Within r2SCAN, a Mg dopant on an Al site (Mg_Al) in tetragonal Al1 Pt3 (I4/mcm) (1 in every 8 substituted) is found to have a cell parameter a of 5.481 angstrom, a c-axis length of 7.880 angstrom, a mean dopant–neighbour distance over the 12 closest atoms of 2.786 angstrom and a volume change per atom of 0.308 %.

Within r2SCAN, the (11-20) trigonal N2 S1 Zr2 surface (P-3m1) (3.6 Å thick film) is found to have an ionisation energy of 4.84 eV.

Within WC, a neutral H interstitial in Sc8C3N (R-3m) (48-atom cell) is found to have a density of states within about 0.4 eV of the Fermi energy of 0.717 states/eV per atom.

An Al dopant on a Zn site (Al_Zn) in tetragonal Pt2 Rh1 Zn4 (I4/mmm) (25% Al doping) was studied in PBEsol, where its density of states within about 0.4 eV of the Fermi energy equals 0.262 states/eV per atom.